According to hybrid DFT (HSE06), Ga on Ti's site next to Nb on Ti's site in rutile TiO2 (space group P42/mnm) (remark: sensitive to the host's soft mode) has a (1+/0) charge transition level above the VBM of 0.30 eV, a (1+/0) charge transition level below the CBM of 3.09 eV, a (0/1−) charge transition level above the VBM of 3.08 eV and a (0/1−) charge transition level below the CBM of 0.31 eV. According to hybrid DFT (HSE06), the La–Si complex (La_{Al}–Si_{Al}) in sapphire (Al2O3) (remark: some electrons of La_Al–Si_Al(-3) may be the host's own) has a (1−/3−) charge transition level above the VBM of 7.49 eV and a (1−/3−) charge transition level below the CBM of 0.61 eV. At the hybrid DFT (HSE06) level, Pt_{i} migration in wurtzite BeO (doubly positive) shows a ΔEm for 3D migration of 1.16 eV. According to DFT (r2SCAN), the Al–N complex (Al_{Zn}–N_{O}) in zincite (ZnO) has a (1+/0) charge transition level above the VBM of -0.05 eV. According to r²SCAN with HSE06 band edges, Hf on Tb's site in TbPO4 (space group I41/amd) (in the growth that favours it most) has an E_f(q = +1, EF = E_VBM) of -3.53 eV, an E_f(q = 0, EF = E_VBM) of 2.38 eV and an E_f(q = -1, EF = E_VBM) of 9.78 eV. At the r²SCAN+rVV10 level, the (110) surface of Sn2OF2 (space group C2/m) (ending in F over Sn) shows an isotropic part of the surface stress tensor (positive for tension) of 0.1 N/m. At the DFT (r2SCAN) level, the (11-2) SrHf(AsO4)2 surface (space group C2/m) (top layer O, then O and O) shows a shift of the outer O atoms toward the vacuum, relative to the slab midplane of -0.23 angstrom. According to r²SCAN with HSE06 band edges, Mg substituting for Al (Mg_{Al}) in ordered Ga1.5Al0.5O3 (space group P-1) (remark: further charges may be stable) has an emission FWHM at 300 K for electron capture in charge state 0 of 0.68 eV. At the r²SCAN+rVV10 level, the (101) facet of lithium strontium antimonide LiSrSb (space group Pnma) (top layer Sb, then 2 Sr) shows an isotropic part of the surface stress tensor (positive for tension) of 0.3 N/m. According to r²SCAN with HSE06 band edges, Li substituting for Ca (Li_{Ca}) in calcium yttrium zirconium oxide CaY2ZrO6 (space group R3) has a number of unpaired electrons (q = +1) of 0.00, a number of unpaired electrons (q = 0) of 1 and a number of unpaired electrons (q = -1) of 0.00. At the r²SCAN+rVV10 level, RbTl2F3 (space group Pmc21) shows an E_exf of 21.7 meV/Å^2, an E_exf of 44 meV/atom and an ionisation energy of the monolayer of 5.75 eV. At the r²SCAN+rVV10 with HSE06 band edges level, antisite As on the Al sublattice (As_{Al}) in CuAu-ordered In0.5Al0.5As (space group P-4m2) shows an emission FWHM at 300 K for electron capture in charge state +1 of 0.23 eV. According to DFT (r2SCAN), the (100) facet of chromium hydride CrH2 (space group I4/mmm) (top layer CrH2, then CrH2) has a shift of the outer H atoms toward the vacuum, relative to the slab midplane of 0.04 angstrom and a shift of the outer Cr atoms toward the vacuum, relative to the slab midplane of -0.13 angstrom. At the DFT (r2SCAN) level, the (110) facet of samarium indium sulfide Sm3InS6 (space group Pnnm) (top layer S, then In (out of In2S2) and S, from the bulk band edges) (remark: 4f levels left out) shows a VBM depth below vacuum of 5.97 eV. At the r²SCAN+rVV10 level, CuIn3P2Te2 (space group P-4m2) shows a calculated lowest direct bandgap including spin-orbit interaction of 0.19 eV. At the r²SCAN with HSE06 band edges level, Eu on In's site in In6WO12 (space group R-3) shows a number of unpaired electrons (q = +1) of 5, a number of unpaired electrons (q = 0) of 6 and a number of unpaired electrons (q = -1) of 7.